Relaxed structures from a DFT study of the etch step (*Ge)2(*GeH)GeF + F(g) → (*Ge)(*GeH)GeF2 + *Ge• (F• breaking the Ge-Ge back bond) on Ge(100)-(2×1), with one H on each dimer atom

They can include metastable forms and reference structures, such as a clean host or a free molecule. Learned potentials proposed many of the starting structures, and made any amorphous part.

A slab (FGe56H23), relaxed in r2SCAN+rVV10 with the first 32 atoms held:
80
Lattice="11.3135 0 0 0 11.3135 0 0 0 25" pbc="T T F"
H 3.677 0.849 6.007
H 9.331 0.846 6
H 4.808 1.98 6.007
H 10.467 1.982 6
H 0.846 3.674 6
H 6.505 3.677 6.007
H 1.982 4.811 6
H 7.637 4.808 6.007
H 3.674 6.503 6
H 9.334 6.505 6.007
H 4.811 7.639 6
H 10.465 7.637 6.007
H 0.849 9.334 6.007
H 6.503 9.331 6
H 1.98 10.465 6.007
H 7.639 10.467 6
Ge 2.828 0 6.937
Ge 8.485 0 6.937
Ge 0 2.828 6.937
Ge 5.657 2.828 6.937
Ge 2.828 5.657 6.937
Ge 8.485 5.657 6.937
Ge 0 8.485 6.937
Ge 5.657 8.485 6.937
Ge 1.414 1.414 8.352
Ge 7.071 1.414 8.352
Ge 4.243 4.243 8.352
Ge 9.899 4.243 8.352
Ge 1.414 7.071 8.352
Ge 7.071 7.071 8.352
Ge 4.243 9.899 8.352
Ge 9.899 9.899 8.352
Ge 11.292 0.022 9.758
Ge 8.508 2.805 9.759
Ge 2.807 2.851 9.757
Ge 0.019 5.635 9.756
Ge 5.635 5.678 9.758
Ge 2.85 8.462 9.758
Ge 8.463 8.506 9.757
Ge 5.678 11.294 9.756
Ge 4.243 1.416 11.085
Ge 7.071 4.242 11.085
Ge 9.897 7.07 11.085
Ge 1.414 9.898 11.083
Ge 1.411 4.242 11.248
Ge 7.071 9.902 11.248
Ge 9.901 1.413 11.256
Ge 4.243 7.07 11.254
Ge 2.83 -0.001 12.444
Ge 0 8.483 12.445
Ge 5.659 2.828 12.451
Ge 8.485 5.654 12.451
Ge 0.006 2.827 12.713
Ge 2.819 5.658 12.707
Ge 5.655 8.494 12.707
Ge 8.487 11.307 12.713
Ge 1.498 1.327 14.002
Ge 6.991 1.486 14.005
Ge 4.294 4.149 14.002
Ge 9.827 4.323 14.005
Ge 7.164 7.019 14.001
Ge 1.331 7.154 14.004
Ge 9.986 9.815 14.003
Ge 4.159 9.982 14.003
Ge 6.209 5.103 15.194
Ge 5.127 0.526 15.267
Ge 3.356 2.284 15.273
Ge 7.98 3.333 15.263
Ge 10.787 6.186 15.269
Ge 9.028 7.957 15.272
Ge 2.3 9.013 15.265
Ge 0.535 10.778 15.261
H 5.505 0.147 16.708
H 2.974 2.669 16.71
H 8.326 2.987 16.72
H 11.166 5.808 16.709
H 8.643 8.338 16.709
H 2.678 8.635 16.705
H 0.154 11.158 16.702
F 5.782 5.529 16.848

A slab (F2Ge56H23), relaxed in r2SCAN+rVV10 with the first 32 atoms held:
81
Lattice="11.3135 0 0 0 11.3135 0 0 0 25" pbc="T T F"
H 3.677 0.849 6.007
H 9.331 0.846 6
H 4.808 1.98 6.007
H 10.467 1.982 6
H 0.846 3.674 6
H 6.505 3.677 6.007
H 1.982 4.811 6
H 7.637 4.808 6.007
H 3.674 6.503 6
H 9.334 6.505 6.007
H 4.811 7.639 6
H 10.465 7.637 6.007
H 0.849 9.334 6.007
H 6.503 9.331 6
H 1.98 10.465 6.007
H 7.639 10.467 6
Ge 2.828 0 6.937
Ge 8.485 0 6.937
Ge 0 2.828 6.937
Ge 5.657 2.828 6.937
Ge 2.828 5.657 6.937
Ge 8.485 5.657 6.937
Ge 0 8.485 6.937
Ge 5.657 8.485 6.937
Ge 1.414 1.414 8.352
Ge 7.071 1.414 8.352
Ge 4.243 4.243 8.352
Ge 9.899 4.243 8.352
Ge 1.414 7.071 8.352
Ge 7.071 7.071 8.352
Ge 4.243 9.899 8.352
Ge 9.899 9.899 8.352
Ge 0.01 5.64 9.749
Ge 11.279 0.022 9.767
Ge 8.509 2.806 9.756
Ge 2.802 2.856 9.754
Ge 5.629 5.684 9.755
Ge 2.846 8.473 9.75
Ge 8.463 8.518 9.765
Ge 5.678 11.294 9.753
Ge 4.241 1.422 11.085
Ge 7.067 4.245 11.084
Ge 9.919 7.075 11.114
Ge 1.409 9.878 11.114
Ge 1.398 4.252 11.243
Ge 4.232 7.084 11.249
Ge 9.898 1.419 11.271
Ge 7.066 9.905 11.261
Ge 2.816 0.016 12.444
Ge 5.654 2.836 12.442
Ge 8.469 5.668 12.449
Ge 0.049 8.435 12.501
Ge 11.31 2.848 12.722
Ge 2.792 5.686 12.682
Ge 5.633 8.504 12.715
Ge 8.487 11.307 12.716
Ge 1.49 1.349 14.005
Ge 6.979 1.495 14.011
Ge 4.275 4.167 13.994
Ge 9.803 4.341 14.004
Ge 7.14 7.026 14
Ge 10.006 9.793 14.006
Ge 4.14 10.005 14.004
Ge 1.578 6.899 14.529
Ge 6.186 5.114 15.201
Ge 5.105 0.548 15.269
Ge 3.343 2.314 15.279
Ge 7.962 3.349 15.262
Ge 8.991 7.973 15.28
Ge 0.52 10.81 15.27
Ge 10.696 6.173 15.358
Ge 2.314 9.094 15.354
F 2.542 5.904 15.718
H 5.49 0.154 16.703
H 2.962 2.703 16.711
H 8.321 3.001 16.713
H 8.584 8.38 16.703
H 0.115 11.211 16.697
H 10.892 5.715 16.813
H 2.772 8.902 16.809
F 5.812 5.539 16.861

A slab (F2Ge56H23, net moment 1 μB), relaxed in r2SCAN+rVV10 with the first 32 atoms held:
81
Lattice="11.3135 0 0 0 11.3135 0 0 0 25" pbc="T T F"
H 3.677 0.848 6.007
H 9.331 0.846 6
H 4.808 1.98 6.007
H 10.467 1.982 6
H 0.846 3.674 6
H 6.505 3.677 6.007
H 1.982 4.811 6
H 7.637 4.808 6.007
H 3.674 6.503 6
H 9.334 6.505 6.007
H 4.811 7.639 6
H 10.465 7.637 6.007
H 0.848 9.334 6.007
H 6.503 9.331 6
H 1.98 10.465 6.007
H 7.639 10.467 6
Ge 2.828 0 6.937
Ge 8.485 0 6.937
Ge 0 2.828 6.937
Ge 5.657 2.828 6.937
Ge 2.828 5.657 6.937
Ge 8.485 5.657 6.937
Ge 0 8.485 6.937
Ge 5.657 8.485 6.937
Ge 1.414 1.414 8.352
Ge 7.071 1.414 8.352
Ge 4.243 4.243 8.352
Ge 9.899 4.243 8.352
Ge 1.414 7.071 8.352
Ge 7.071 7.071 8.352
Ge 4.243 9.899 8.352
Ge 9.899 9.899 8.352
Ge 11.291 0.024 9.758
Ge 8.511 2.808 9.756
Ge 2.811 2.851 9.757
Ge 0.009 5.642 9.758
Ge 5.634 5.681 9.76
Ge 2.851 8.466 9.754
Ge 8.465 8.497 9.761
Ge 5.683 11.288 9.763
Ge 4.248 1.42 11.089
Ge 7.083 4.253 11.08
Ge 9.887 7.064 11.108
Ge 1.417 9.9 11.078
Ge 1.405 4.239 11.235
Ge 9.898 1.416 11.253
Ge 4.231 7.067 11.252
Ge 7.071 9.88 11.256
Ge 2.832 0.003 12.443
Ge 0.006 8.488 12.441
Ge 5.682 2.849 12.45
Ge 8.472 5.645 12.489
Ge 0.013 2.83 12.709
Ge 2.805 5.663 12.703
Ge 5.632 8.48 12.726
Ge 8.489 11.298 12.698
Ge 1.511 1.34 13.998
Ge 6.979 1.461 13.983
Ge 4.302 4.167 13.963
Ge 9.847 4.316 14.025
Ge 7.154 7.02 14.04
Ge 1.32 7.153 14.008
Ge 9.996 9.828 13.985
Ge 4.147 9.986 14.015
Ge 5.116 0.535 15.271
Ge 3.375 2.32 15.269
Ge 8.092 3.173 15.297
Ge 10.778 6.203 15.292
Ge 9.042 7.992 15.278
Ge 2.287 9.016 15.27
Ge 0.536 10.793 15.258
Ge 6.714 5.206 15.689
H 5.52 0.16 16.705
H 2.969 2.689 16.701
H 8.553 2.713 16.687
F 5.27 5.142 16.679
H 11.172 5.829 16.726
H 8.68 8.428 16.7
H 2.668 8.639 16.709
H 0.142 11.171 16.695
F 7.787 5.82 16.966

A slab (F2Ge56H23), relaxed in r2SCAN+rVV10 with the first 32 atoms held:
81
Lattice="11.3135 0 0 0 11.3135 0 0 0 25" pbc="T T F"
H 3.677 0.849 6.007
H 9.331 0.846 6
H 4.808 1.98 6.007
H 10.467 1.982 6
H 0.846 3.674 6
H 6.505 3.677 6.007
H 1.982 4.811 6
H 7.637 4.808 6.007
H 3.674 6.503 6
H 9.334 6.505 6.007
H 4.811 7.639 6
H 10.465 7.637 6.007
H 0.849 9.334 6.007
H 6.503 9.331 6
H 1.98 10.465 6.007
H 7.639 10.467 6
Ge 2.828 0 6.937
Ge 8.485 0 6.937
Ge 0 2.828 6.937
Ge 5.657 2.828 6.937
Ge 2.828 5.657 6.937
Ge 8.485 5.657 6.937
Ge 0 8.485 6.937
Ge 5.657 8.485 6.937
Ge 1.414 1.414 8.352
Ge 7.071 1.414 8.352
Ge 4.243 4.243 8.352
Ge 9.899 4.243 8.352
Ge 1.414 7.071 8.352
Ge 7.071 7.071 8.352
Ge 4.243 9.899 8.352
Ge 9.899 9.899 8.352
Ge 0.013 5.639 9.748
Ge 11.29 0.021 9.762
Ge 2.814 2.848 9.763
Ge 8.509 2.801 9.763
Ge 5.634 5.679 9.758
Ge 2.849 8.465 9.756
Ge 8.462 8.502 9.762
Ge 5.676 11.298 9.765
Ge 4.248 1.423 11.118
Ge 7.087 4.262 11.085
Ge 9.903 7.069 11.092
Ge 1.416 9.896 11.084
Ge 1.385 4.226 11.228
Ge 4.24 7.067 11.243
Ge 7.061 9.888 11.248
Ge 9.88 1.395 11.259
Ge 5.711 2.844 12.485
Ge 8.512 5.638 12.474
Ge 0 8.488 12.457
Ge 2.825 11.299 12.465
Ge 0.003 2.801 12.709
Ge 2.754 5.694 12.676
Ge 5.619 8.503 12.722
Ge 8.47 11.29 12.735
Ge 4.006 3.935 13.821
Ge 1.432 1.252 14.013
Ge 9.862 4.304 14.024
Ge 7.214 7.061 13.976
Ge 1.305 7.163 14.031
Ge 9.98 9.8 14.014
Ge 4.132 9.976 14.047
Ge 6.963 1.467 14.057
Ge 5.085 0.517 15.327
Ge 3.263 2.177 15.315
Ge 8.099 3.216 15.337
F 4.895 4.939 15.315
Ge 10.784 6.176 15.307
Ge 9.06 7.951 15.298
Ge 2.278 9.003 15.312
Ge 0.5 10.727 15.306
Ge 6.75 5.27 15.544
H 2.899 2.733 16.696
H 11.175 5.797 16.744
H 8.624 8.322 16.722
H 2.667 8.615 16.746
H 0.116 11.143 16.734
H 5.467 0.156 16.77
H 8.53 2.84 16.763
F 6.538 5.753 17.203

A slab (F2Ge56H23, net moment 1 μB), relaxed in r2SCAN+rVV10 with the first 32 atoms held:
81
Lattice="11.3135 0 0 0 11.3135 0 0 0 25" pbc="T T F"
H 3.677 0.849 6.007
H 9.331 0.846 6
H 4.808 1.98 6.007
H 10.467 1.982 6
H 0.846 3.674 6
H 6.505 3.677 6.007
H 1.982 4.811 6
H 7.637 4.808 6.007
H 3.674 6.503 6
H 9.334 6.505 6.007
H 4.811 7.639 6
H 10.465 7.637 6.007
H 0.849 9.334 6.007
H 6.503 9.331 6
H 1.98 10.465 6.007
H 7.639 10.467 6
Ge 2.828 0 6.937
Ge 8.485 0 6.937
Ge 0 2.828 6.937
Ge 5.657 2.828 6.937
Ge 2.828 5.657 6.937
Ge 8.485 5.657 6.937
Ge 0 8.485 6.937
Ge 5.657 8.485 6.937
Ge 1.414 1.414 8.352
Ge 7.071 1.414 8.352
Ge 4.243 4.243 8.352
Ge 9.899 4.243 8.352
Ge 1.414 7.071 8.352
Ge 7.071 7.071 8.352
Ge 4.243 9.899 8.352
Ge 9.899 9.899 8.352
Ge 11.289 0.022 9.758
Ge 2.816 2.849 9.761
Ge 8.505 2.803 9.757
Ge 0.026 5.631 9.763
Ge 5.632 5.679 9.76
Ge 2.847 8.462 9.754
Ge 8.463 8.502 9.757
Ge 5.672 11.305 9.758
Ge 4.249 1.426 11.107
Ge 7.06 4.23 11.081
Ge 9.892 7.064 11.09
Ge 1.412 9.896 11.077
Ge 7.073 9.908 11.234
Ge 9.896 1.415 11.253
Ge 1.433 4.243 11.256
Ge 4.246 7.082 11.252
Ge 11.31 8.48 12.443
Ge 2.825 11.307 12.44
Ge 5.668 2.841 12.489
Ge 8.462 5.633 12.451
Ge 0.014 2.825 12.699
Ge 2.833 5.681 12.727
Ge 5.651 8.507 12.702
Ge 8.483 11.299 12.708
Ge 1.484 1.316 13.984
Ge 6.997 1.465 14.024
Ge 4.294 4.158 14.041
Ge 9.849 4.335 13.983
Ge 7.142 7.007 13.967
Ge 1.326 7.165 14.014
Ge 9.973 9.801 13.998
Ge 4.159 9.992 14.006
Ge 5.109 0.533 15.29
Ge 3.319 2.269 15.276
Ge 8.138 3.22 15.296
Ge 10.776 6.197 15.27
Ge 8.99 7.938 15.266
Ge 2.297 9.026 15.268
Ge 0.52 10.776 15.256
Ge 6.104 4.595 15.693
H 5.483 0.14 16.725
H 2.882 2.63 16.698
H 8.601 2.757 16.685
H 11.153 5.794 16.704
F 6.171 6.037 16.686
H 8.622 8.343 16.699
H 2.674 8.645 16.707
H 0.142 11.171 16.693
F 5.491 3.522 16.969
